Simulation summary

Within LAK on r²SCAN geometries, an In atom (neighbours O at 2.06, 2.12, 2.15, 2.29, 2.31 and 2.45 Å; nearest metal Zn at 2.93 Å; 3.43 Å from the defect) at interstitial H (charge +1; as a hydroxyl; nearest metals Zn at 2.5 Å, Ga at 2.6 Å, In at 2.6 Å, Zn at 2.9 Å and In at 3.1 Å) in amorphous InGaZnO4 (cooled at 270 K/ps) (remark: such values missed their lab check, which had only other elements; a learned potential made the glass) is found to have a C_Q (e²qQ/h) of ¹¹⁵In of 304 MHz and an electric-field-gradient (EFG) asymmetry η of 0.86.